{"formula": "ordered Ga0.125Al0.875N", "sg": "Cm, #8", "case": "point defect Ta_Ga, ordered compound, μ_i set to the pure elements", "xc": "HSE", "remark": "a hybrid suits this metal reservoir poorly; not checked against measurements", "formation energy with the Fermi level at midgap [eV]": 0.62, "favoured charge state with the Fermi energy at the middle of the band gap [e]": 2, "defect formation energy of the +2 charge state for E_F at the valence band edge [eV]": -4.61, "defect formation energy of the +1 charge state for E_F at the valence band edge [eV]": -1.32, "defect formation energy of the 0 charge state for E_F at the valence band edge [eV]": 2.67, "defect formation energy of the -1 charge state for E_F at the valence band edge [eV]": 7.78}
{"formula": "rutile TiO2", "case": "point defect Bi_Ti, using elemental reference phases for the atomic chemical potentials", "xc": "rev-vdW-DF2 with HSE06 band edges", "remark": "not checked against measurements", "formation energy with the Fermi level at midgap [eV]": 7.38, "favoured charge state with the Fermi energy at the middle of the band gap [e]": -1}
{"formula": "CuAu-ordered Ga0.5Al0.5As", "case": "point defect Ge_Al, ordered compound, μ_i set to the pure elements", "xc": "rev-vdW-DF2 with HSE06 band edges", "remark": "not checked against measurements", "formation energy with the Fermi level at midgap [eV]": 1.32, "favoured charge state with the Fermi energy at the middle of the band gap [e]": 1}
{"formula": "LiNbO3-type TaLiO3", "case": "point defect Zn_Li, using elemental reference phases for the atomic chemical potentials", "xc": "r2SCAN with HSE06 band edges", "remark": "not checked against measurements", "formation energy with the Fermi level at midgap [eV]": 1.15, "favoured charge state with the Fermi energy at the middle of the band gap [e]": 1}
{"formula": "cubic BN", "case": "point defect Co_B, using elemental reference phases for the atomic chemical potentials", "xc": "rev-vdW-DF2 with HSE06 band edges", "remark": "not checked against measurements", "formation energy with the Fermi level at midgap [eV]": 7.26, "favoured charge state with the Fermi energy at the middle of the band gap [e]": -1}
{"formula": "cubic perovskite TiSrO3", "case": "point defect In_Sr, using elemental reference phases for the atomic chemical potentials", "xc": "r2SCAN with HSE06 band edges", "remark": "not checked against measurements", "formation energy with the Fermi level at midgap [eV]": 4.37, "favoured charge state with the Fermi energy at the middle of the band gap [e]": 1}
{"formula": "3R-MoS2", "sg": "R3m", "case": "interstitial Cl, with the pure elements as reservoirs", "xc": "rev-vdW-DF2 with HSE06 band edges", "remark": "a lower state may be missing; not converged with the cell's size; not checked against measurements", "formation energy with the Fermi level at midgap [eV]": 2.67, "favoured charge state with the Fermi energy at the middle of the band gap [e]": -1}
{"formula": "tetragonal PbTiO3", "sg": "P4mm", "case": "Co on Pb's site, with the pure elements as reservoirs", "xc": "rev-vdW-DF2 with HSE06 band edges", "remark": "not checked against measurements", "formation energy with the Fermi level at midgap [eV]": 2.07, "favoured charge state with the Fermi energy at the middle of the band gap [e]": 1}
{"formula": "alpha-GeTe", "sg": "R3m, #160", "case": "point defect Nb_Ge, using elemental reference phases for the atomic chemical potentials", "xc": "rev-vdW-DF2 with HSE06 band edges", "remark": "not checked against measurements", "formation energy with the Fermi level at midgap [eV]": 1.10, "favoured charge state with the Fermi energy at the middle of the band gap [e]": 1}
{"formula": "zinc-blende GaAs", "sg": "F-43m", "case": "interstitial Cr, with the pure elements as reservoirs", "xc": "rev-vdW-DF2 with HSE06 band edges", "remark": "a lower state may be missing; not checked against measurements", "formation energy with the Fermi level at midgap [eV]": 2.40, "favoured charge state with the Fermi energy at the middle of the band gap [e]": 1}
{"formula": "α-quartz GeO2", "sg": "P3121, #152", "case": "point defect Ga_Ge, using elemental reference phases for the atomic chemical potentials", "xc": "HSE", "remark": "not checked against measurements", "formation energy with the Fermi level at midgap [eV]": 1.22, "favoured charge state with the Fermi energy at the middle of the band gap [e]": -1, "defect formation energy of the 0 charge state for E_F at the valence band edge [eV]": 2.53, "defect formation energy of the -1 charge state for E_F at the valence band edge [eV]": 4.14}
{"formula": "α-SnO", "sg": "P4/nmm, #129", "case": "point defect Cl_O, using elemental reference phases for the atomic chemical potentials", "xc": "rev-vdW-DF2 with HSE06 band edges", "remark": "an unsure finite-size correction; not converged with the cell's size; not checked against measurements", "formation energy with the Fermi level at midgap [eV]": 3.36, "favoured charge state with the Fermi energy at the middle of the band gap [e]": 1}
{"formula": "AlSb", "case": "point defect Cl_i, using elemental reference phases for the atomic chemical potentials", "xc": "rev-vdW-DF2 with HSE06 band edges", "remark": "a lower state may be missing; not checked against measurements", "formation energy with the Fermi level at midgap [eV]": -0.09, "favoured charge state with the Fermi energy at the middle of the band gap [e]": -1}
{"formula": "GaInZnO4", "sg": "R3m, #160", "case": "point defect Li_i, using elemental reference phases for the atomic chemical potentials", "xc": "rev-vdW-DF2 with HSE06 band edges", "remark": "a lower state may be missing; not checked against measurements", "formation energy with the Fermi level at midgap [eV]": -2.10, "favoured charge state with the Fermi energy at the middle of the band gap [e]": 1}
{"formula": "InP", "case": "point defect B_In, using elemental reference phases for the atomic chemical potentials", "xc": "r2SCAN+rVV10 with HSE06 band edges", "remark": "not checked against measurements", "formation energy with the Fermi level at midgap [eV]": 1.76, "favoured charge state with the Fermi energy at the middle of the band gap [e]": 0.00}
{"formula": "β-Ga2O3", "sg": "C2/m", "case": "interstitial Li, with the pure elements as reservoirs", "xc": "HSE", "remark": "a lower state may be missing; not checked against measurements", "formation energy with the Fermi level at midgap [eV]": -1.72, "favoured charge state with the Fermi energy at the middle of the band gap [e]": 1, "defect formation energy of the +1 charge state for E_F at the valence band edge [eV]": -3.83}
{"formula": "ordered Hf0.5Zr0.5O2", "sg": "P21, #4", "case": "point defect Na_i, ordered compound, μ_i set to the pure elements", "xc": "HSE", "remark": "a lower state may be missing; not checked against measurements", "formation energy with the Fermi level at midgap [eV]": 2.18, "favoured charge state with the Fermi energy at the middle of the band gap [e]": 1, "defect formation energy of the +1 charge state for E_F at the valence band edge [eV]": -0.69, "defect formation energy of the 0 charge state for E_F at the valence band edge [eV]": 4.35}
{"formula": "alpha-Si3N4", "case": "point defect Mn_Si, substitutional on Wyckoff site 6c, surrounded by 4 nitrogen atoms at a mean 1.74 Å, atoms taken from and returned to the pure elements", "xc": "HSE", "remark": "a hybrid suits this metal reservoir poorly; not checked against measurements", "formation energy with the Fermi level at midgap [eV]": 2.61, "favoured charge state with the Fermi energy at the middle of the band gap [e]": -1, "defect formation energy of the +1 charge state for E_F at the valence band edge [eV]": 2.97, "defect formation energy of the 0 charge state for E_F at the valence band edge [eV]": 3.81, "defect formation energy of the -1 charge state for E_F at the valence band edge [eV]": 5.67, "defect formation energy of the -2 charge state for E_F at the valence band edge [eV]": 8.99}
{"formula": "wurtzite CdS", "case": "point defect Mg_i, using elemental reference phases for the atomic chemical potentials", "xc": "HSE", "remark": "a lower state may be missing; not checked against measurements", "formation energy with the Fermi level at midgap [eV]": -0.88, "favoured charge state with the Fermi energy at the middle of the band gap [e]": 2, "defect formation energy of the +2 charge state for E_F at the valence band edge [eV]": -3.10}
{"formula": "3C-SiC", "case": "point defect K_i, using elemental reference phases for the atomic chemical potentials", "xc": "r2SCAN with HSE06 band edges", "remark": "a lower state may be missing; not checked against measurements", "formation energy with the Fermi level at midgap [eV]": 13.18, "favoured charge state with the Fermi energy at the middle of the band gap [e]": 1}
{"formula": "ferroelectric orthorhombic HfO2", "case": "point defect Al_Hf, using elemental reference phases for the atomic chemical potentials", "xc": "rev-vdW-DF2 with HSE06 band edges", "remark": "not checked against measurements", "formation energy with the Fermi level at midgap [eV]": 2.99, "favoured charge state with the Fermi energy at the middle of the band gap [e]": -1}
{"formula": "cubic Y2O3", "sg": "Ia-3, #206", "case": "point defect Ta_Y, at the 24d position, 6 × O at ⟨d⟩ = 2.28 Å, all Δμ = 0 relative to the elements", "xc": "r2SCAN with HSE06 band edges", "remark": "not checked against measurements", "formation energy with the Fermi level at midgap [eV]": 1.10, "favoured charge state with the Fermi energy at the middle of the band gap [e]": 2}
{"formula": "zincblende Ge0.5Si0.5", "case": "point defect C_i, using elemental reference phases for the atomic chemical potentials", "xc": "HSE", "remark": "a lower state may be missing; not checked against measurements", "formation energy with the Fermi level at midgap [eV]": 4.17, "favoured charge state with the Fermi energy at the middle of the band gap [e]": 0.00, "defect formation energy of the +1 charge state for E_F at the valence band edge [eV]": 3.87, "defect formation energy of the 0 charge state for E_F at the valence band edge [eV]": 4.17, "defect formation energy of the -1 charge state for E_F at the valence band edge [eV]": 5.08}
{"formula": "ferroelectric NbLiO3", "sg": "R3c, #161", "case": "point defect Sb_Li, using elemental reference phases for the atomic chemical potentials", "xc": "r2SCAN with HSE06 band edges", "remark": "an unsure finite-size correction; not checked against measurements", "formation energy with the Fermi level at midgap [eV]": 0.78, "favoured charge state with the Fermi energy at the middle of the band gap [e]": 4}
{"formula": "cubic diamond (C)", "case": "point defect Se_C, using elemental reference phases for the atomic chemical potentials", "xc": "r2SCAN with HSE06 band edges", "remark": "not converged with the cell's size; an unsure finite-size correction; not checked against measurements", "formation energy with the Fermi level at midgap [eV]": 13.22, "favoured charge state with the Fermi energy at the middle of the band gap [e]": 2}
{"formula": "ZrO2", "sg": "Pca21", "case": "Cd on Zr's site, with the pure elements as reservoirs", "xc": "rev-vdW-DF2 with HSE06 band edges", "remark": "not checked against measurements", "formation energy with the Fermi level at midgap [eV]": 7.37, "favoured charge state with the Fermi energy at the middle of the band gap [e]": -2}
{"formula": "ordered Ge0.25Si0.75", "sg": "P-4m2, #115", "case": "point defect Ar_i, ordered compound, μ_i set to the pure elements", "xc": "HSE", "remark": "a lower state may be missing; not checked against measurements", "formation energy with the Fermi level at midgap [eV]": 6.07, "favoured charge state with the Fermi energy at the middle of the band gap [e]": 0.00, "defect formation energy of the 0 charge state for E_F at the valence band edge [eV]": 6.07}
{"formula": "Si2ON2", "sg": "Cmc21", "case": "F on O's site, with the pure elements as reservoirs", "xc": "r2SCAN with HSE06 band edges", "remark": "not checked against measurements", "formation energy with the Fermi level at midgap [eV]": 1.83, "favoured charge state with the Fermi energy at the middle of the band gap [e]": 1}
{"formula": "SnZn2O4", "sg": "P4122, #91", "case": "point defect Ge_Zn, 4a site, 6-fold coordinated by O, average neighbour distance 2.13 Å, with elemental reservoirs", "xc": "r2SCAN with HSE06 band edges", "remark": "a lower state may be missing; not checked against measurements", "formation energy with the Fermi level at midgap [eV]": -1.42, "favoured charge state with the Fermi energy at the middle of the band gap [e]": 2}
{"formula": "AlAs", "case": "point defect Mn_Al, using elemental reference phases for the atomic chemical potentials", "xc": "r2SCAN with HSE06 band edges", "remark": "not checked against measurements", "formation energy with the Fermi level at midgap [eV]": 0.97, "favoured charge state with the Fermi energy at the middle of the band gap [e]": -1}
{"formula": "rhombohedral YOF", "sg": "R-3m, #166", "case": "point defect As_i, using elemental reference phases for the atomic chemical potentials", "xc": "HSE", "remark": "a lower state may be missing; the guest may have taken a host atom's site; not checked against measurements", "formation energy with the Fermi level at midgap [eV]": 6.29, "favoured charge state with the Fermi energy at the middle of the band gap [e]": 3, "defect formation energy of the +3 charge state for E_F at the valence band edge [eV]": -3.66, "defect formation energy of the -3 charge state for E_F at the valence band edge [eV]": 19.56}
{"formula": "Si", "case": "point defect Tl_Si, using elemental reference phases for the atomic chemical potentials", "xc": "HSE", "remark": "not checked against measurements", "formation energy with the Fermi level at midgap [eV]": 2.14, "favoured charge state with the Fermi energy at the middle of the band gap [e]": -1, "defect formation energy of the 0 charge state for E_F at the valence band edge [eV]": 2.31, "defect formation energy of the -1 charge state for E_F at the valence band edge [eV]": 2.71}